crystal  system  theory  remark  result
pristine Pt(111)  reaction Ru(tmm)(CO)3 → Ru(tmm)(CO)2* + CO* (Ru(tmm)(CO)3 = tricarbonyl(trimethylenemethane)ruthenium) at a full inhibitor layer of aniline (bound by aniline → aniline*; 1.8 per nm²), lateral cell area 1.67 nm², under 10 Pa of gas  transition-state theory on optB88-vdW//r2SCAN+rVV10  not checked against measurements; from a constrained structure, not a true saddle; the inhibitors move aside, over an unknown barrier; the top may be a constrained point on the way into the layer; with estimated vibrations  Arrhenius activation energy of the reaction from the adsorbed state (250 °C) 0.65 eV; log10 of the reverse rate constant in s⁻¹ (250 °C) -8.5; log10 of the reaction probability per collision (250 °C) -5.3
Si(100)-(2×1), with one NH2 and one H on each dimer, and every NH2 on the same side of the row  reaction Si-H* + Ru(tmm)(CO)3 → Si-Ru(CO)3(tmm·H)* (Ru(tmm)(CO)3 = tricarbonyl(trimethylenemethane)ruthenium) at a full inhibitor layer of butanethiol (bound by BuSH + NH2* → C4H9S* + NH3; 3.4 per nm²), 1.18 nm² cell, gas at 10 Pa  transition-state theory on optB88-vdW//r2SCAN+rVV10  not checked against measurements; an unconfirmed saddle; with estimated vibrations  Arrhenius activation energy of the reaction from the adsorbed state (250 °C) 1.56 eV; log10 of the rate constant of the reaction from the adsorbed state in s⁻¹ (250 °C) -2.7; log10 of the reverse rate constant in s⁻¹ (250 °C) 4.9; log10 of the forward rate per site in s⁻¹, ignoring the reverse reaction (250 °C) -11.3